Relaxed structures from a DFT study of a free-standing (110) film of 2 cation layers cut from tetragonal (P42/nmc) HfO2; indexed on a 3.6 × 3.6 × 5.2 Å cell, bare

They can include metastable forms, forms that only their symmetry keeps from distorting, and reference structures, such as a clean host or a free molecule. Many lattices were held, and may come from another functional. Learned potentials proposed many of the starting structures, and made any amorphous part.

A film (4 Hf and 8 O atoms), relaxed in r2SCAN+rVV10:
12
Lattice="5.0421 0 0 0 5.1571 0 0 0 18.6" pbc="T T F"
O 1.862 3.175 7.017
O 3.938 1.166 7.195
Hf 0.176 2.612 7.904
Hf 2.643 4.892 7.939
O 0.67 4.719 8.495
O 3.641 3.425 9.143
O 0.921 1.84 9.563
O 3.11 0.617 9.69
Hf 5.039 0.182 10.395
Hf 2.652 2.466 10.605
O 1.365 4.032 11.147
O 4.192 1.681 11.583
